Simulation summary

At the PBEsol on HSE06 geometries level, the oxygen-vacancy pair (O(i)–V(Si)) in β-silicon nitride (P63/m) (charge -3, spin 1/2, about Cs symmetry, nucleus: Si with 4 N at 1.73 to 1.75 Å, 2.86 Å from the atom with the most spin) (remark: the isotropic part lacks core polarization) shows a Fermi-contact hyperfine coupling a for silicon-29 of 0.58 MHz and a ²⁹Si dipolar hyperfine coupling T (A∥ = a_iso + 2T) of -0.66 MHz.

According to DD-PBE0 on HSE06 geometries, the fluorine-arsenic pair (F(i)–As(Si)) in alpha-quartz silicon dioxide (charge -1, spin 1/2, about C1 symmetry, nucleus: Si with 4 O at 1.60 to 1.63 Å, 3.07 Å from the atom with the most spin) (remark: this charge is never the stable one; the isotropic part lacks core polarization) has a Fermi-contact hyperfine coupling a for silicon-29 of -5.85 MHz and a ²⁹Si dipolar hyperfine coupling T (A∥ = a_iso + 2T) of -1.76 MHz.

At the DD-PBE0 on HSE06 geometries level, the indium-boron pair (In(Si)–B(Si)) in c-silicon (charge -1, spin 1/2, about C3v symmetry, nucleus: Si with 3 Si at 2.32 to 2.35 Å and 1 In at 2.56 Å, 4.19 Å from the atom with the most spin, mean of 3 alike) (remark: the isotropic part lacks core polarization) shows a Fermi-contact hyperfine coupling a for silicon-29 of -2.24 MHz and a ²⁹Si dipolar hyperfine coupling T (A∥ = a_iso + 2T) of -2.82 MHz.

At the PBEsol on HSE06 geometries level, the carbon-aluminum pair (C(i)–Al(Si)) in 4H-silicon carbide (4H polytype, charge 0, spin 1/2, on the quasi-cubic site of Si, about Cs symmetry, nucleus: Si with 5 C at 1.84 to 1.98 Å, 1.98 Å from the atom with the most spin) (remark: the isotropic part lacks core polarization) shows a Fermi-contact hyperfine coupling a for silicon-29 of 12.0 MHz and a ²⁹Si dipolar hyperfine coupling T (A∥ = a_iso + 2T) of 1.49 MHz.